[DFT-r2SCAN] Si (Fd-3m), ordered alloy with As substituting for 1 of 32 Si atoms, Si31As (I-43m), uncharged cell, stretched in the [111] direction with all other strains free to relax (remark: run without spin, though a magnetic state lies lower at the highest stress): Si-As bond length (most elongated bond of this type) under a tensile strain of 12.5% = 2.843 Å, Si-As bond length (most elongated bond of this type) under a tensile strain of 15% = 3.074 Å, Si-As bond length (most elongated bond of this type) under a tensile strain of 17.5% = 3.368 Å, Si-As bond length (most elongated bond of this type) under a tensile strain of 18.2% = 3.447 Å, Si-As bond length (most elongated bond of this type) under a tensile strain of 18.8% = 3.537 Å, Si-As bond length (most elongated bond of this type) under a tensile strain of 19.4% = 3.602 Å